Q: What does GGA-PBEsol give for Ti3Ge (Pm-3m)?
A: The density of states within about 0.2 eV of the Fermi energy is 1.263 states/eV per atom, the polycrystalline shear modulus in the Voigt-Reuss-Hill approximation is 45.61 GPa, the modulus of elasticity (Hill average) is 123.0 GPa, the ħω_p (directional average) is 3.789 eV, the direction-averaged ρλ is 10.55 10⁻¹⁶ Ω m² and the Poisson's ratio (Hill) is 0.348.